First-principles data

ZrSnTaSe4Te2 (space group Cm) by r2SCAN (remark: doubtful: the cell and its end members may not have kept one structure) => Sn2TaSe4Te2–Zr2TaSe4Te2 mixing energy (C2/m endmembers as reference) -4.039 meV/atom